1. the reaction Ni(CH3N(CH3)CH2C(CH3)O)* → Ni* + CH3N(CH3)CH2C(CH3)O* on Al-terminated NiAl(100): rev-vdW-DF2 (remark: an earlier saddle may be higher) nickel-carbon distance in the activated complex (bond being broken) 2.54 Å, abs(ν_imag) at the TS, rigid slab 102 cm-1, net atomic Bader charges summed over the adsorbate in the transition state -3.26 e, ZPE correction to the forward barrier -0.03 eV